compound; theory; result
oxygen on a monolayer of Pb on Tl on Y(0001) at +2.5% strain; PET-MAD (a learned potential); "O adatom adsorption energy (1/4 ML) -2.12 eV; differential O chemisorption energy (1/4 → 1/2 ML) -2.32 eV; O adsorption energy (θ = 1/2 → 1 ML) -2.25 eV; perpendicular O–substrate stretch at θ = 1/4 ML 272 1/cm"
oxygen on the (111) face of copper subjected to +2% strain; BEEF-vdW (VASP); "O adatom adsorption energy (1/4 ML) -1.47 eV; differential O chemisorption energy (1/4 → 1/2 ML) -0.219 eV; O adsorption energy (θ = 1/2 → 1 ML) 1.05 eV; adsorption-induced work-function shift ΔΦ at θ = 1/4 ML 1.1 eV; perpendicular O–substrate stretch at θ = 1/4 ML 421 1/cm"
oxygen on the (111) face of palladium subjected to -3% strain; r2SCAN (VASP); "O adatom adsorption energy (1/4 ML) -1.20 eV; adsorption-induced work-function shift ΔΦ at θ = 1/4 ML 0.45 eV"
O adsorbed on monolayer Pt on Au(111); HSE06 (VASP); "O adatom adsorption energy (1/4 ML) -1.53 eV; adsorption-induced work-function shift ΔΦ at θ = 1/4 ML 0.018 eV"
oxygen chemisorbed on a one-atom-thick technetium overlayer on rhenium on the (110) face of molybdenum at +6 percent strain; r2SCAN (our DFT code, free layers: 2, layers: 4); "O adatom adsorption energy (1/4 ML) -5.11 eV; differential O chemisorption energy (1/4 → 1/2 ML) -3.79 eV; O adsorption energy (θ = 1/2 → 1 ML) -2.97 eV; perpendicular O–substrate stretch at θ = 1/4 ML 416 1/cm"
oxygen on the (0001) face of ruthenium subjected to -2.5% strain; r2SCAN (VASP, four layers); "O adatom adsorption energy (1/4 ML) -2.85 eV; differential O chemisorption energy (1/4 → 1/2 ML) -2.29 eV; O adsorption energy (θ = 1/2 → 1 ML) -1.59 eV; adsorption-induced work-function shift ΔΦ at θ = 1/4 ML 0.19 eV"
O/Li(1 ML)/Ir(111) (ε = +9%); PET-MAD (a learned potential); "O adatom adsorption energy (1/4 ML) -4.68 eV; differential O chemisorption energy (1/4 → 1/2 ML) -4.27 eV; O adsorption energy (θ = 1/2 → 1 ML) -4.17 eV; perpendicular O–substrate stretch at θ = 1/4 ML 358 1/cm"
oxygen on the (111) face of aluminum subjected to -4.5% strain; r2SCAN (VASP, free layers: 2, k points: 12, layers: 4); "O adatom adsorption energy (1/4 ML) -4.53 eV; differential O chemisorption energy (1/4 → 1/2 ML) -4.53 eV; adsorption-induced work-function shift ΔΦ at θ = 1/4 ML -0.03 eV; perpendicular O–substrate stretch at θ = 1/4 ML 449 1/cm"
O/Ag(1 ML)/Au(111) (ε = +2%); the mean of r2SCAN and BEEF-vdW; "O adatom adsorption energy (1/4 ML) -0.538 eV; adsorption-induced work-function shift ΔΦ at θ = 1/4 ML 1.1 eV; surface–subsurface layer swap energy with adsorbed O 0.001 eV atom⁻¹"
O/Os/Pt/Os(0001) at +4% strain; PET-MAD (a learned potential); "O adatom adsorption energy (1/4 ML) -4.57 eV; differential O chemisorption energy (1/4 → 1/2 ML) -3.78 eV; O adsorption energy (θ = 1/2 → 1 ML) -2.93 eV; perpendicular O–substrate stretch at θ = 1/4 ML 402 1/cm"
O/Ir/Rh/Ir(111) at +1% strain; PET-MAD (a learned potential); "O adatom adsorption energy (1/4 ML) -3.07 eV; differential O chemisorption energy (1/4 → 1/2 ML) -2.35 eV; O adsorption energy (θ = 1/2 → 1 ML) -1.05 eV; perpendicular O–substrate stretch at θ = 1/4 ML 497 1/cm"
oxygen chemisorbed on a one-atom-thick lithium overlayer on palladium on the (111) face of gold at +2 percent strain; r2SCAN (VASP); "O adatom adsorption energy (1/4 ML) -6.05 eV; differential O chemisorption energy (1/4 → 1/2 ML) -2.02 eV; O adsorption energy (θ = 1/2 → 1 ML) 0.928 eV; adsorption-induced work-function shift ΔΦ at θ = 1/4 ML -0.11 eV; perpendicular O–substrate stretch at θ = 1/4 ML 137 1/cm"
oxygen on the (0001) face of scandium subjected to -4% strain; r2SCAN (our DFT code); "O adatom adsorption energy (1/4 ML) -6.58 eV; differential O chemisorption energy (1/4 → 1/2 ML) -6.63 eV; O adsorption energy (θ = 1/2 → 1 ML) -6.72 eV; adsorption-induced work-function shift ΔΦ at θ = 1/4 ML -0.03 eV; perpendicular O–substrate stretch at θ = 1/4 ML 335 1/cm"
oxygen chemisorbed on a one-atom-thick rhenium overlayer on ruthenium on the (0001) face of osmium at +7 percent strain; PET-MAD (a learned potential); "O adatom adsorption energy (1/4 ML) -5.18 eV; differential O chemisorption energy (1/4 → 1/2 ML) -5.00 eV; O adsorption energy (θ = 1/2 → 1 ML) -4.18 eV; perpendicular O–substrate stretch at θ = 1/4 ML 489 1/cm"
oxygen on the (0001) face of zirconium subjected to +2% strain; BEEF-vdW (VASP); "O adatom adsorption energy (1/4 ML) -5.75 eV; differential O chemisorption energy (1/4 → 1/2 ML) -5.62 eV; O adsorption energy (θ = 1/2 → 1 ML) -5.22 eV; adsorption-induced work-function shift ΔΦ at θ = 1/4 ML -0.08 eV"
O/Re(1 ML)/Ru(0001) (ε = -2%); PET-MAD (a learned potential); "O adatom adsorption energy (1/4 ML) -3.99 eV; differential O chemisorption energy (1/4 → 1/2 ML) -4.13 eV; O adsorption energy (θ = 1/2 → 1 ML) -3.61 eV; perpendicular O–substrate stretch at θ = 1/4 ML 552 1/cm"